First-principles data

MgTl2SnTe4 (I-42m), neutral Sn interstitial, 32-atom cell by LAK → calculated maximum gap around the Fermi energy 0.349 eV, calculated HOMO-LUMO gap 0.349 eV
Sc3As2 (Pnma), V_Sc^× (site 1 of 3), 40-atom simulation cell, As-rich chemical potentials by PET-OMat-S (machine-learned potential) → formation enthalpy 0.34 eV
ZrBaN2 (P4/nmm), (100) slab, film thickness 4.1 Å by HSE → specific surface energy 0.83 J/m^2
ZrIn2Al (I4/mmm), neutral Al interstitial, 36-atom cell, from the pure elements by r²SCAN (remark: doubtful) → formation enthalpy 1.80 eV
Pb3CdS4 (Imm2), (100) surface, 6.1 Å film by r²SCAN+rVV10 → calculated band gap 0.51 eV
Cu3Ni2Pt (R-3m), (0001) slab, film thickness 6.3 Å by GGA-PBEsol (remark: doubtful) → spin polarization near the Fermi level -54.71 %
ordered FrBr0.8I0.2 (Immm), (100) slab, film thickness 7.9 Å by HSE → IP 5.73 eV
CuRh5Y6 (Cmmm), (010) slab, film thickness 7.2 Å by r²SCAN → vacuum work function 3.55 eV
ZrRb2Cl2I4 (C2/m) by PET-OMat-S (machine-learned potential) (remark: without LO-TO splitting) → maximum zone-center phonon frequency (no LO-TO splitting) 292 cm^-1
NiNbHfSi2 (C2/m), V_Hf^×, 30-atom host supercell, chemical potentials taken from the elemental phases by r²SCAN+SOC (remark: doubtful: it includes the strain energy of another functional's geometry) → formation enthalpy 3.57 eV
BaSrAu2As2 (I-4m2) by r²SCAN → density of electronic states g(E) within roughly 0.4 eV on either side of the Fermi level 0.181 states/eV per atom
InSc4YN6 (P3m1), Cd_Sc (site 3 of 4), 1 out of 12 by PET-MAD-S 1.6+D3(BJ) (machine-learned potential) → energy of substitution 5.71 eV